{"formula": "BeHfTe3", "sg": "Cmc21", "xc": "HSE06+D3", "E_form [eV/atom]": -0.65}
{"formula": "SrHgCd2GeS6", "sg": "Cc", "xc": "DFT-HSE06", "E_form [eV/atom]": -0.86}
{"formula": "Co2VZn", "sg": "Fm-3m", "xc": "DFT-r2SCAN", "E_form [eV/atom]": -0.15}
{"formula": "AuReTa2", "sg": "P4/nmm", "xc": "DFT-r2SCAN", "E_form [eV/atom]": -0.27}
{"formula": "β′-MoO3", "sg": "P21/c", "experiment": "MoO3 (MoO3 type, Pnma): formation enthalpy -745.6 kJ/mol (298 K)", "xc": "r²SCAN+U+rVV10", "E_form [eV/atom]": -1.88}
{"formula": "Al2GaHf", "sg": "P4/mmm", "xc": "DFT-r2SCAN", "E_form [eV/atom]": -0.39}
{"formula": "Ge4HfIr4Ta3", "sg": "P-43m", "case": "non-spin-polarized", "xc": "DFT-r2SCAN", "E_form [eV/atom]": -0.72}
{"formula": "Al2As4CdGe", "sg": "I-42m", "xc": "DFT-r2SCAN", "E_form [eV/atom]": -0.38}
{"formula": "FFeO", "sg": "Pnma", "xc": "r²SCAN+U", "E_form [eV/atom]": -2.10}
{"formula": "C3Re4V", "sg": "P-6m2", "xc": "DFT-r2SCAN", "E_form [eV/atom]": -0.15}
{"formula": "AlGaS3", "sg": "P31c", "xc": "r²SCAN+rVV10", "E_form [eV/atom]": -1.02}
{"formula": "K2S4ZnZr", "sg": "Cm", "xc": "DFT-r2SCAN", "E_form [eV/atom]": -1.52}
{"formula": "O10Sb3Ta", "sg": "P1", "xc": "DFT-r2SCAN", "E_form [eV/atom]": -1.84}
{"formula": "Si4Y3", "sg": "Cmcm", "xc": "DFT-r2SCAN", "E_form [eV/atom]": -0.76}
{"formula": "GePt6Rh", "sg": "I4mm", "xc": "DFT-r2SCAN", "E_form [eV/atom]": -0.12}
{"formula": "W2SeS3", "sg": "Cmce", "xc": "DFT-r2SCAN", "E_form [eV/atom]": -0.83}
{"formula": "BeO", "sg": "P63mc", "experiment": "BeO (bromellite, P63mc): formation enthalpy -145.7 kcal/mol", "xc": "DFT-r2SCAN", "E_form [eV/atom]": -2.97}
{"formula": "Mo2P", "sg": "Pnma", "xc": "DFT-r2SCAN", "E_form [eV/atom]": -0.46}
{"formula": "Gd3HK3NO5", "sg": "Cm", "xc": "DFT-r2SCAN", "E_form [eV/atom]": -2.42}
{"formula": "Li2PPt3", "sg": "P4332", "xc": "DFT-r2SCAN", "E_form [eV/atom]": -0.76}
{"formula": "MnScReO7", "sg": "P-3", "xc": "r²SCAN+U+rVV10", "E_form [eV/atom]": -2.35}
{"formula": "Y6Hf7P14", "sg": "R-3", "xc": "DFT-r2SCAN", "E_form [eV/atom]": -1.56}
{"formula": "C15LiNb12S6Ta6", "sg": "P31m", "xc": "DFT-r2SCAN", "E_form [eV/atom]": -0.84}
{"formula": "Ir3Os5Ta3WZn4", "sg": "R3m", "xc": "DFT-r2SCAN", "E_form [eV/atom]": -0.33}